Task: estimate the HSE06 result for ordered Mg0.5Zn0.5O in I-42d, no. 122.
Answer: computed energy gap 3.7 eV
In experiments on Mg0.5Zn0.5O (alloy), the band gap is 4.5 eV (film).

Q: What does r²SCAN+rVV10 give for Al3PS3 in Pc, no. 7?
A: The mass density is 2.33 g/cm3, the signed distance to the hull of all other phases (positive above) is 33 meV/atom and the cohesive energy is 4.51 eV/atom.

Q: What does r2SCAN give for Ti2Cu2In in I4/mmm, no. 139?
A: The highest magnetic moment on any atom is 0.73 Bohr magnetons, the μ_0M_s is 0.00 T, the magnitude of the spin polarization at the Fermi level is 0.0 % and the magnetic energy difference ΔE = E_other − E_FM (lowest-energy other order) is -24 meV per magnetic atom.

Q: What does r2SCAN give for Cr2Nb2Si2N7 in P-3m1, no. 164?
A: The computed energy gap is 0.0 eV.

Q: What does HSEsol give for ZnSeS in P2_13, no. 198?
A: The computed energy gap is 2.0 eV.

Q: What does r2SCAN give for Gd5Pd2 in C2/c, no. 15?
A: The net magnetization is 5.7 μB/atom.
Measurements on Gd5Pd2 (Fd-3m) find a saturation moment per atom of 4.93 μB.

Q: What does HSE06 give for Cs2OsO4Br2 in R3m, no. 160?
A: The computed smallest valence-to-conduction band separation at the same k-point is 2.10 eV.

Q: What does r2SCAN give for K2CoH5 in Fmm2?
A: The computed energy gap is 0.5 eV.